With hybrid DFT (HSE06), we obtain for ordered Sr0.5Ca0.5Se2 (P4/nbm, No. 125) a ρ_calc of 4.698 g/cm3, a mean distance to the closest neighbouring atom of 2.640 Å, a unit-cell parameter a of 6.342 Å, a unit-cell edge length c of 7.797 Å and a Se-site bond distance averaged over the first neighbor shell of 2.385 Å.